Calculated properties

Ir$_{2}$HfSc (P4/mmm), Fe substitutional on Ir, 1 in 16
functional: DFT-HSE06
energy of substitution: 2.4 eV